crystal, system, functional, remark, result
clean (-111) surface of monoclinic HfO2, "one impact of a neutral 25 eV Br atom, θ = 0° from the surface normal, impact parameter b = 0.80 Å (O, depth 1.2 Å) and 1.59 Å (Hf, depth 1.2 Å), T_slab = 0 K, depth = 0 at the topmost host atom, negative above", r2SCAN molecular dynamics, "one trajectory, not a mean", potential energy gain after 46.7 fs 10.89 eV; potential energy gain after 58.6 fs 8.25 eV; potential energy gain after 123.7 fs 17.18 eV; potential energy gain after 192.7 fs 11.62 eV; potential energy gain after 279.2 fs 8.65 eV; potential energy gain after 362.5 fs 8.40 eV
"copper (111) (clean starting surface, added fluorine coverage 9.1 nm⁻²)", "recoil ejection of F from the surface, outermost surface F, 3-fold coordinated to Cu, one run after a 4.12 eV kick straight out along the normal, lateral cell area 0.66 nm², 0 K", r2SCAN molecular dynamics, -, potential energy gain after 8.55 fs 0.90 eV; potential energy gain after 19.05 fs 2.17 eV; potential energy gain after 33.12 fs 2.96 eV; potential energy gain after 47.94 fs 3.25 eV; potential energy gain after 67.54 fs 3.46 eV
amorphous InGaZnO4 (bare surface), "one impact of a neutral 15 eV Ar atom, θ = 0° from the surface normal, impact parameter b = 0.86 Å (O, depth 2.0 Å) and 1.02 Å (Zn, depth 2.0 Å), T_slab = 0 K, depth = 0 at the topmost host atom, negative above", r2SCAN molecular dynamics, "the total energy wasn't well conserved; one trajectory, not a mean; a learned potential made the glass", potential energy gain after 514.7 fs 3.52 eV
bare bixbyite In2O3(111), "recoil ejection of O from the surface, O sitting 1.36 Å below the top atom, 4-fold coordinated to substrate In, one run after a 7.58 eV kick straight out along the normal, lateral cell area 1.78 nm², 0 K", r2SCAN molecular dynamics, -, potential energy gain after 64.09 fs 6.19 eV; potential energy gain after 81.71 fs 6.36 eV
clean Ge(100)-p(2×2) buckled-dimer surface after addition of 3.1 HCl per nm², "recoil ejection of GeCl from the surface, recoil: 6.964 eV to whole GeCl, direction: outward normal, Ge-Ge bonds to surface: 3, depth of group's Ge below highest atom: 2.03 Å, cell: 1.28 nm², temperature: 0 K, one trajectory", r2SCAN molecular dynamics, -, potential energy gain after 16.19 fs 0.88 eV; potential energy gain after 31.59 fs 2.26 eV; potential energy gain after 51.39 fs 3.39 eV; potential energy gain after 73.39 fs 3.94 eV; potential energy gain after 97.59 fs 4.19 eV; potential energy gain after 128.39 fs 4.69 eV
"β-Si3N4 (10-10), starting from the bare surface, with 3 O in place of 2 N at 3.0 per nm²", "recoil ejection of SiO from the surface, E_kick = 13.9 eV away from the surface along its normal, on SiO as a whole incl. bridging ligands, single run, 2 Si-N, 1 Si-O and 1 O-Si anchoring bonds, Si 0.88 Å below the topmost atom, 1.32 nm² cell, 0 K", r2SCAN molecular dynamics, -, potential energy gain after 7.15 fs 2.90 eV; potential energy gain after 15.75 fs 6.37 eV; potential energy gain after 27.02 fs 8.95 eV; potential energy gain after 43.82 fs 9.62 eV; potential energy gain after 63.62 fs 10.41 eV; potential energy gain after 86.82 fs 9.82 eV
amorphous SiO2 with 4.1 Si-CH3 per nm², "one impact of a neutral 50 eV Ar atom, incident along the normal, on a line that passes 0.98 Å from H 1.2 Å above the top and 1.54 Å from H 1.4 Å above the top, slab at 0 K, depths below the host's highest atom, negative above it", r2SCAN molecular dynamics, "the total energy wasn't well conserved; one trajectory, not a mean; a learned potential made the glass", potential energy gain after 0.8 fs 0.00 eV; potential energy gain after 5 fs 0.24 eV; potential energy gain after 9.2 fs 1.70 eV; potential energy gain after 13.6 fs 5.31 eV; potential energy gain after 18 fs 9.20 eV; potential energy gain after 22.8 fs 12.36 eV
"(100) surface of MgO, initially bare, where 5.7 O per nm² are each replaced by 2 Cl", "recoil ejection of MgCl from the surface, whole MgCl group kicked away from the surface along its normal, ligands shared with neighbours included, 5 Mg-Cl and 1 Cl-Mg surface bonds, Mg 1.42 Å below the topmost atom, 1.41 nm² slab cell at 0 K, single trajectory, 7.92 eV recoil", r2SCAN molecular dynamics, -, potential energy gain after 88.63 fs 3.85 eV; potential energy gain after 113.99 fs 3.73 eV; potential energy gain after 140.81 fs 4.02 eV; potential energy gain after 170.06 fs 4.49 eV; potential energy gain after 208.69 fs 4.48 eV; potential energy gain after 258.55 fs 4.46 eV